DFT results

Q: What does SevenNet-0 (machine-learned potential) give for the (11-20) surface of Ta2CS (R-3m) (4.9 Å film)?
A: The surface energy per unit area is 1.50 J m-2.

Q: What does r2SCAN give for B33 ZrNi (001) (4.0 Å thick film) (remark: doubtful: it includes the strain energy of another functional's geometry)?
A: The surface energy per unit area is 1.96 J m-2.

Task: estimate the SevenNet-l3i5 (machine-learned potential) result for CdS (10-10) (#194) (9.9 Å thick film).
Answer: surface energy per unit area 0.36 J m-2

Q: What does PBEsol give for Li3LaCSe (11-20) (#156) (8.1 Å thick film) (remark: doubtful: it includes the strain energy of another functional's geometry)?
A: The surface energy per unit area is 0.61 J m-2.

Task: estimate the PBE result for CaZrBi2 (11-20) (#166) (8.6 Å thick film).
Answer: surface energy per unit area 0.67 J m-2

Q: What does PBEsol give for Zr2GaBi (010) (#38) (5.9 Å thick film)?
A: The surface energy per unit area is 1.65 J m-2.

Task: estimate the PBEsol result for Bi2O2S (101) (#139) (11.1 Å thick film) (remark: doubtful: it includes the strain energy of another functional's geometry).
Answer: surface energy per unit area 0.46 J m-2

Task: estimate the PBE result for RbCd4As3 (11-20) (#166) (8.9 Å thick film) (remark: doubtful: it includes the strain energy of another functional's geometry).
Answer: surface energy per unit area 0.39 J m-2

Q: What does PBE give for RuPtGeSi (001) (#4) (14.8 Å thick film)?
A: The surface energy per unit area is 1.48 J m-2.

Task: estimate the r2SCAN result for ζ-Fe2N-type W2C (010) (12.1 Å thick film).
Answer: surface energy per unit area 3.23 J m-2

Task: estimate the PBEsol result for gamma-TiCu (100) (#129) (10.9 Å thick film) (remark: doubtful: it includes the strain energy of another functional's geometry).
Answer: surface energy per unit area 2.28 J m-2

Q: What does LDA give for HfO2 (100) (#137) (7.1 Å thick film)?
A: The surface energy per unit area is 1.38 J m-2.

Task: estimate the PBEsol+D3 result for CaC2-I (110) (16.2 Å thick film) (remark: doubtful: it includes the strain energy of another functional's geometry).
Answer: surface energy per unit area 0.57 J m-2

Task: estimate the PET-MAD-S 1.6 (machine-learned potential) result for the (110) surface of Pb5Se3Te2 (C2/m) (8.3 Å film).
Answer: surface energy per unit area 0.35 J m-2

Task: estimate the SevenNet-0 (machine-learned potential) result for CuO (101) (#131) (15.1 Å thick film).
Answer: surface energy per unit area 0.60 J m-2

Q: What does BLYP give for Sr2CuO3 (100) (#71) (7.1 Å thick film) (remark: doubtful: it includes the strain energy of another functional's geometry)?
A: The surface energy per unit area is 1.29 J m-2.

Task: estimate the r2SCAN result for ordered Hg0.5Zn0.5Se0.5Te0.5 (11-20) (#160) (4.3 Å thick film) (remark: doubtful: it includes the strain energy of another functional's geometry).
Answer: surface energy per unit area 0.19 J m-2

Task: estimate the PBE result for the (100) surface of TaP2 (C2/m) (15.4 Å film) (remark: doubtful: it includes the strain energy of another functional's geometry).
Answer: surface energy per unit area 2.38 J m-2

Task: estimate the PW91 result for PtNiGeSi (100) (#31) (7.0 Å thick film) (remark: doubtful: it includes the strain energy of another functional's geometry).
Answer: surface energy per unit area 1.33 J m-2

Task: estimate the PBEsol result for VNbC2 (11-20) (#187) (8.8 Å thick film).
Answer: surface energy per unit area 2.66 J m-2

Q: What does optB86b-vdW give for the (100) surface of YVO4 (I41/amd) (10.7 Å film) (remark: doubtful: it includes the strain energy of another functional's geometry)?
A: The surface energy per unit area is 0.74 J m-2.

Q: What does PET-OMat-S (machine-learned potential) give for chalcopyrite GaP0.5As0.5 (110) (5.9 Å thick film)?
A: The surface energy per unit area is 0.67 J m-2.

Task: estimate the PBEsol result for anti-CdI2-type Ti2O (11-20) (7.4 Å thick film).
Answer: surface energy per unit area 2.37 J m-2

Task: estimate the SevenNet-0 (machine-learned potential) result for Ti2NbCN2 (001) (#71) (4.6 Å thick film).
Answer: surface energy per unit area 2.50 J m-2

Task: estimate the MEAM (force field) result for CoNi (001) (#59) (4.3 Å thick film).
Answer: surface energy per unit area 2.38 J m-2

Q: What does PBE give for the (10-10) surface of Al5InN6 (P31m) (14.4 Å film)?
A: The surface energy per unit area is 2.06 J m-2.

Q: What does SevenNet-0+D3(BJ) (machine-learned potential) give for wolframite-type ScNbO4 (001) (#13) (5.1 Å thick film)?
A: The surface energy per unit area is 1.29 J m-2.

Q: What does WC give for antifluorite Na2O (111) (16.0 Å thick film) (remark: doubtful: it includes the strain energy of another functional's geometry)?
A: The surface energy per unit area is 0.36 J m-2.

Q: What does WC give for TaRu3 (111) (#221) (8.9 Å thick film) (remark: doubtful: it includes the strain energy of another functional's geometry)?
A: The surface energy per unit area is 2.58 J m-2.

Task: estimate the PET-OMAD-S (machine-learned potential) result for ordered In0.5Ga0.25Al0.25As (010) (#8) (8.4 Å thick film).
Answer: surface energy per unit area 0.59 J m-2

Q: What does PBE give for MoPH (11-20) (#187) (4.5 Å thick film)?
A: The surface energy per unit area is 1.56 J m-2.

Q: What does PET-OMAD-S (machine-learned potential) give for SnZnSi2O6 (001) (#15) (10.2 Å thick film)?
A: The surface energy per unit area is 0.60 J m-2.